Calculated properties

4H-SiC (P63mc), vanadium (V, which isn't a vacancy) on Si's site next to a vacancy of Si, 4H polytype, charge -2, spin 1/2, on the hexagonal site of Si and the quasi-cubic site of Si, about C1 symmetry; PBEsol on HSE06 geometries (remark: the ground state is unsure); summed spin population Σρ(C): 0.94 electrons; summed spin population Σρ(Si): 0.07 electrons; summed spin population Σρ(V): -0.01 electrons